First-principles data

Er₄Zr₃O₁₂ in P1̄, oxygen interstitial (Oᵢ) / the study of a defect in HSE06 (with r²SCAN's lattice and size correction) (remark: 4f levels left out) / defect's donor level by HSE06, below the conduction-band bottom: 5.08 eV / defect's acceptor level by HSE06, above the valence-band top: 1.94 eV / defect's deepest level by HSE06, from the nearer band edge: 1.94 eV
β-germanium disulfide, molybdenum dopant on a germanium site (Mo_{Ge}) / the study of a defect in HSE06 (with r²SCAN+rVV10's lattice and size correction) / defect's donor level by HSE06, below the conduction-band bottom: 2.54 eV / defect's acceptor level by HSE06, above the valence-band top: 3.03 eV / defect's deepest level by HSE06, from the nearer band edge: 1.01 eV